Calculated properties

We ran PBEsol on a neutral native La interstitial (Laᵢ) in LaAg₃Zn₂ in P6/mmm, no. 191 (supercell size: 36 atoms, reference: pure elements) (remark: doubtful: a label or description may not fit the structure that was computed) and found that its defect formation enthalpy ΔH_f is 1.58 eV.
When the neutral Pd vacancy (V_Pd) in SrPdIn in P-6m2, no. 187 (supercell size: 36 atoms, reference: pure elements) is calculated with BEEF-vdW (remark: doubtful: it includes the strain energy of another functional's geometry), the defect formation enthalpy ΔH_f is 1.20 eV.
We ran r²SCAN on the neutral Li vacancy (Vac_Li) in Li₂BaMnV₂O₈ in P-3, no. 147 (supercell size: 42 atoms, reference: pure elements) and found that its defect formation enthalpy ΔH_f is 3.37 eV.
When the neutral Mg vacancy (V_Mg) (next to 12 Mg) in Mg₁₄InBi in P-6m2, no. 187 (supercell size: 48 atoms, reference: pure elements) is calculated with PET-OMat-S (machine-learned potential), the defect formation enthalpy ΔH_f is 0.78 eV.
We ran MS-B86bl on the neutral Ca vacancy (V_Ca) in CaNiSi₃ in I4mm, no. 107 (supercell size: 25 atoms, reference: pure elements) (remark: doubtful: it includes the strain energy of another functional's geometry) and found that its defect formation enthalpy ΔH_f is 2.93 eV.
When the neutral Co vacancy (V_Co) in RhCo₂ in Fd-3m, no. 227 (in the cobalt-rich limit, using a cell of 24 atoms) is calculated with PBEsol, the defect formation enthalpy ΔH_f is 0.89 eV.
When the neutral P vacancy (V_P) (site 1 of 2) in ordered Sn₀.₅Ge₀.₅InP₂ in Fmm2, no. 42 (supercell size: 32 atoms, reference: pure elements) is calculated with PBEsol (remark: doubtful), the defect formation enthalpy ΔH_f is 0.35 eV.
We ran N12 on the neutral Y vacancy (V_Y) in YZnSbO in P4/nmm, no. 129 (supercell size: 32 atoms, reference: pure elements) (remark: doubtful: it includes the strain energy of another functional's geometry) and found that its defect formation enthalpy ΔH_f is 3.75 eV.
We ran r2SCAN+rVV10 on the neutral Mn vacancy (V_Mn) in MnFe₂Ni in P-6m2, no. 187 (supercell size: 36 atoms, reference: pure elements) and found that its defect formation enthalpy ΔH_f is 1.48 eV.
We ran PET-OMat-S (machine-learned potential) on the neutral La vacancy (V_La) (site 1 of 2) in La₂Cd₂PSbO₂ in P4mm, no. 99 (supercell size: 32 atoms, reference: pure elements) and found that its defect formation enthalpy ΔH_f is 6.31 eV.
We ran PET-OMAD-S (machine-learned potential) on a neutral Se-on-S antisite defect (Se_S) (site 7 of 7) in TaSn₃S₇Se in P3m1, no. 156 (supercell size: 36 atoms, reference: pure elements) (remark: doubtful: it includes the strain energy of another functional's geometry) and found that its defect formation enthalpy ΔH_f is 0.22 eV.
We ran PBEsol on a neutral Fe-on-Al antisite defect (Fe_Al) in FeAlF₆ in P-31c, no. 163 (supercell size: 48 atoms, reference: pure elements) (remark: doubtful: two programs disagree under PBEsol) and found that its defect formation enthalpy ΔH_f is 5.96 eV.
We ran r2SCAN+D3(BJ) on a neutral Pd vacancy in PdZn3 in I4/mmm (36-atom cell, Zn-rich) and found that its defect formation enthalpy ΔH_f is 0.76 eV.
When the neutral N vacancy (V_N) (next to 3 Mo and 3 Nb) in Nb₃MoN₄ in P-6m2, no. 187 (supercell size: 32 atoms, reference: pure elements) is calculated with PET-OMat-S (machine-learned potential), the defect formation enthalpy ΔH_f is 0.76 eV.
We ran MACE-MPA-0 (machine-learned potential) on a neutral O vacancy (site 2 of 3) in Cs3ReO5 in Cmcm (36-atom cell, from the pure elements) and found that its defect formation enthalpy ΔH_f is 3.13 eV.
When a neutral Pd-on-Te antisite defect (Pd_Te) in PdCr₂Te₄ in I4₁/amd, no. 141 (supercell size: 28 atoms, reference: pure elements) is calculated with LDA (remark: doubtful: it includes the strain energy of another functional's geometry), the defect formation enthalpy ΔH_f is 2.96 eV.
We ran PBEsol on a neutral P-on-Al antisite defect (P_Al) (site 5 of 6) in Al₆P₃AsSb₂ in Pm, no. 6 (supercell size: 24 atoms, reference: pure elements) and found that its defect formation enthalpy ΔH_f is 2.39 eV.
We ran PBEsol on the neutral Li vacancy (V_Li) (12-fold site) in Li₇AuN₂ in Cmmm, no. 65 (supercell size: 40 atoms, reference: pure elements) and found that its defect formation enthalpy ΔH_f is 2.87 eV.
When a neutral Zr-on-Co antisite defect (Zr_Co) (site 1 of 5) in ZrCo₃Si₂ in C2/m, no. 12 (supercell size: 36 atoms, reference: pure elements) is calculated with PBEsol, the defect formation enthalpy ΔH_f is 2.05 eV.
When the neutral La vacancy (V_La) in La₄Rh₃ in I-43d, no. 220 (in the lanthanum-rich limit, using a cell of 28 atoms) is calculated with r²SCAN, the defect formation enthalpy ΔH_f is 2.85 eV.
When a neutral native N interstitial (Nᵢ) in InGa₆N₇ in R3, no. 146 (supercell size: 28 atoms, reference: pure elements) is calculated with AM05 (remark: doubtful: it includes the strain energy of another functional's geometry), the defect formation enthalpy ΔH_f is 4.11 eV.
We ran r²SCAN on the neutral Se vacancy (V_Se) in Pd₃Se₂ in R32, no. 155 (in the palladium-rich limit, using a cell of 45 atoms) and found that its defect formation enthalpy ΔH_f is 1.95 eV.
We ran HSE06 on a neutral native Cd interstitial (Cdᵢ) in Cd₂HgTe₃ in C2, no. 5 (supercell size: 24 atoms, reference: pure elements) (remark: doubtful: it includes the strain energy of another functional's geometry) and found that its defect formation enthalpy ΔH_f is 1.04 eV.
When a neutral Sb vacancy (next to 1 Al and 3 Ga) in Ga2Al2AsSb3 in P3m1 (32-atom cell, from the pure elements) is calculated with PET-OMat-S (machine-learned potential) (remark: doubtful), the defect formation enthalpy ΔH_f is 2.66 eV.